Calculations on TlAg2BSe4 (I-4, #82) with r2SCAN yield an enthalpy of formation of -0.19 eV per atom.